Calculated properties

RPBE on rescaled r2SCAN geometries gives P at a vacancy trap on the Ti sublattice of TiSi2 (Fddd) (P with 7 Si and 4 Ti neighbors, one Si having left its site to become an antisite on the Ti sublattice) (remark: not checked against measurements; a lower, broken-up form of the interstitial isn't counted) a vacancy trapping energy of interstitial phosphorus neglecting zero-point energy (positive when trapping is favorable) of 2.23 eV and a P–vacancy binding energy (relative to interstitial P, positive for attraction, with r2SCAN ZPE correction) of 2.23 eV.